First-principles data

At the r²SCAN+rVV10 level, orthorhombic AgCu2PS4(010) covered by cubic LuS(100) shows a closest atomic contact across the interface of 2.48 Å and an interface dipole barrier of -2.63 eV.
According to r²SCAN+rVV10 with HSE06 band edges, cubic GaP(110) deposited on orthorhombic BaSiN2(010) has a VBO (GaP − BaSiN2) of -1.05 eV and a CBO (GaP − BaSiN2) of -2.97 eV.
According to r2SCAN, YCu4Al2 in I4/mmm has a volume per atom of 14.7 A^3/atom.
At the r²SCAN+rVV10 with HSE06 band edges level, a Rh(111) coating on In2O3(110) (bixbyite type) shows a φBn of 0.0644 eV.